[MS2] A15 Nb₃Ga: density of states within about 0.2 eV of the Fermi level = 1.459 states/eV per atom
[GGA-PBE] NdFe3B4 (Pm): density of states within about 0.2 eV of the Fermi level = 0.869 states/eV per atom, spin polarisation near the Fermi level = 31.16 %, largest spin moment on one atom = 2.780 μB
[GGA-PBE] Ag₂CdSn (P3m1), +3% biaxial strain in the (10-10) plane, other dimensions held: density of states within about 0.2 eV of the Fermi level = 0.362 states/eV per atom, mean Fermi velocity = 8.937 10⁵ m/s, mean in-plane stress, positive in tension = 2.854 GPa
[r²SCAN] NiFe (R3̄m): density of states within about 0.2 eV of the Fermi level = 0.884 states/eV per atom, spin polarisation near the Fermi level = -70.29 %, largest spin moment on one atom = 2.899 μB [expt.: Fe0.5Ni0.5 (alloy, Fm-3m): ordered moment = 2.6 μB (for Fe, neutron diffraction and magnetometry)]
[GGA-PBE] ReWS₃Se, two-dimensional crystal, on the lattice of NbWS3Se: density of states within about 0.2 eV of the Fermi level = 0.530 states/eV per atom
[r²SCAN] alpha-Ti (P63/mmc): density of states within about 0.2 eV of the Fermi level = 0.902 states/eV per atom, mean Fermi velocity = 3.161 10⁵ m/s
[GGA-PBE] HfZrTaS6, sheet, +1.5% biaxial strain in its plane: density of states within about 0.2 eV of the Fermi level = 0.363 states/eV per atom, energy relative to the unstrained cell = 4.737 meV/atom, mean in-plane stress, positive in tension = 1.381 N/m
[optB86b-vdW] NiSi (Fm3̄m): density of states within about 0.2 eV of the Fermi level = 0.579 states/eV per atom, mean Fermi velocity = 8.072 10⁵ m/s, energy relative to the P213 structure = 404.3 meV/atom